Calculated properties

DFT-PBEsol gives the band of the bend of OH bonded to Si (mixed with the motion of the slab's own bonds; Si-O stretch of OH bonded to Si; 2 modes per cell) at the reacting site before the step O-HfCl3* + H2O2 → O-HfCl2(OOH)* + HCl (earlier: HfCl4 binds at O-H and loses Cl as HCl) on α-cristobalite SiO2(101) with 4.9 single silanols per nm² (1.6 nm² cell) (remark: not checked against measurements; less sure, as it couples to atoms that were held) an IR intensity per cell with the field normal to the surface of 120 km/mol. DFT-PBEsol predicts that the band of the N-C stretch of CH2 bonded to C and N (mixed with the C-C stretch of CH3 bonded to C; the lower in wavenumber of 2 such; one mode per cell) at the reacting site after the step Si-H* + Hf(NEt2)4 → Si-Hf(NEt2)3* + HNEt2 on hydrogen-terminated silicon (100)-(2×1) with one hydrogen atom at each end of every dimer (1.2 nm² supercell) (remark: not checked against measurements; the product may have lower forms; rough, from few k-points) has an in-plane IR intensity per cell (x + y) of 41 km/mol. rev-vdW-DF2 predicts that the band of the O-H stretch of weakly hydrogen-bonded OH bonded to Ga (one mode per cell) at the reacting site before the step O-H* + SiH3(NiPr2) → O-SiH3* + HNiPr2 on amorphous InGaZnO4 with 6.9 OH per nm² (1.2 nm² cell) (remark: not checked against measurements; one small patch, and a learned potential made the glass) has an IR intensity per cell with the field normal to the surface of 5.8 km/mol. DFT-PBEsol gives the band of the symmetric N-H stretch of weakly hydrogen-bonded NH2 bonded to Si (6 modes per cell) at the reacting site before the step N-H* + HfBr4 → N-HfBr3* + HBr on β-Si3N4(0001) functionalized with NH2 at 6.0/nm² and NH at 6.0/nm² (1.5 nm² supercell) (remark: not checked against measurements) an IR intensity per cell with the field normal to the surface of 14 km/mol. DFT-PBEsol predicts that the band of the in-plane vibration of H bonded to three Ru (the lower in wavenumber of 2 such; one mode per cell) at the reacting site after the step RuCp2 → C10H9Ru* + H* (RuCp2 dissociates at a C-H bond of a ring) on Ru(0001) covered by a quarter monolayer of hcp-hollow O in a (2×2) structure (1.0 nm² supercell) (remark: not checked against measurements; the product may have lower forms) has an IR intensity per cell with the field normal to the surface of 0.1 km/mol. r²SCAN+rVV10 predicts that the band of the O-H stretch of OH bonded to two Hf (the higher in wavenumber of 2 such; one mode per cell) at the reacting site after the step O-H* + O-MoO2Cl* → (O)2MoO2* + HCl (earlier: MoO2Cl2 binds at O-H and loses Cl as HCl) on hydroxylated (001) face of monoclinic-phase HfO2 with bridge-bonded OH at an areal density of 7.6 nm⁻² (1.1 nm² supercell) (remark: not checked against measurements; the product may have lower forms) has an IR intensity per cell with the field normal to the surface of 14 km/mol. DFT-PBEsol gives the band of the Al-N stretch of NH2 bonded to Al (mixed with the rock of NH2 bonded to Al; motion of the slab's own bonds; 4 modes per cell) at the reacting site before the step N-H* + Hf(NEtMe)4 → N-Hf(NEtMe)3* + HNEtMe on AlN(10-10), with one NH2 on each top Al and one H on each top N (0.9 nm² cell) (remark: not checked against measurements) an IR intensity per cell with the field normal to the surface of 60 km/mol. r²SCAN+rVV10 predicts that the band of the C-H stretch of CH3 bonded to N (the lower in wavenumber of 2 such; 3 modes per cell) at the reacting site after the step Ti(NMe2)4 → Ti(NMe2)3* + NMe2* on bare Ir(111) (1.0 nm² cell) (remark: not checked against measurements; the product may have lower forms) has an IR intensity per cell with the field normal to the surface of 0.5 km/mol.